1. NiRhAl2 (space group I-4m2): GGA-PBEsol frequency of the lowest Γ-point optical mode (negative values denote imaginary frequencies) 154.3 cm⁻¹
2. ordered Mg<sub>0.4</sub>Zn<sub>0.6</sub>S<sub>0.8</sub>Te<sub>0.2</sub> (space group R3m), (0001) in-plane biaxial strain of +0.75%: r²SCAN frequency of the lowest Γ-point optical mode (negative values denote imaginary frequencies) 31.26 cm⁻¹
3. Ta₈CuRuRh₂ (space group I4/mmm), in the Zr₈CuRuRh₂ lattice: r²SCAN frequency of the lowest Γ-point optical mode (negative values denote imaginary frequencies) -143.4 cm⁻¹
4. BeCuGaS<sub>3</sub> (space group Cm), with the lattice vectors of BeCuGaSe<sub>3</sub>: HSE frequency of the lowest Γ-point optical mode (negative values denote imaginary frequencies) 43.57 cm⁻¹
5. Sr<sub>2</sub>ZnBiAs (space group Cmc2<sub>1</sub>): r²SCAN frequency of the lowest Γ-point optical mode (negative values denote imaginary frequencies) 44.98 cm⁻¹, lattice thermal conductivity (κ<sub>xx</sub> + κ<sub>yy</sub> + κ<sub>zz</sub>)/3 at 300 K 1.374 W/m-K, lattice thermal conductivity (κ<sub>xx</sub> + κ<sub>yy</sub> + κ<sub>zz</sub>)/3 at 300 K with one isotope per element 1.380 W/m-K
6. Cs<sub>2</sub>WO<sub>2</sub>S<sub>2</sub> (space group C2/c), (001) in-plane biaxial strain of -0.75%: r²SCAN frequency of the lowest Γ-point optical mode (negative values denote imaginary frequencies) 23.70 cm⁻¹, mean high-frequency relative permittivity 3.117, static refractive index n(0) averaged over directions 1.765
7. TaWS<sub>2</sub>Se<sub>2</sub> (space group P3m1): r2SCAN+D3(BJ) frequency of the lowest Γ-point optical mode (negative values denote imaginary frequencies) 21.02 cm⁻¹
8. GaGeTe (space group C2/m), +0.75% uniaxial strain along [100]: rVV10 (remark: doubtful: it relaxed to a cell whose proportions differ from the given one's by over 8%) frequency of the lowest Γ-point optical mode (negative values denote imaginary frequencies) 38.26 cm⁻¹
9. fluorite-type PtGa<sub>2</sub> (space group Fm-3m): r²SCAN frequency of the lowest Γ-point optical mode (negative values denote imaginary frequencies) 164.9 cm⁻¹, electron-phonon coupling constant λ 0.702, electron mean free path at 300 K 7.893 nm
10. LiO2Cl (space group Cmcm), at 3 GPa: DFT-LDA frequency of the lowest Γ-point optical mode (negative values denote imaginary frequencies) 78.29 cm⁻¹
11. ordered Ge<sub>0.5</sub>Si<sub>5.5</sub>C (space group R3m): SevenNet-0 (machine-learned potential) frequency of the lowest Γ-point optical mode (negative values denote imaginary frequencies) 52.26 cm⁻¹
12. LiYPtSn (space group F-43m): GGA-PBEsol frequency of the lowest Γ-point optical mode (negative values denote imaginary frequencies) 119.6 cm⁻¹, mean high-frequency relative permittivity 19.13, static refractive index n(0) averaged over directions 4.373, Δn (n<sub>e</sub> − n<sub>o</sub>) 0.000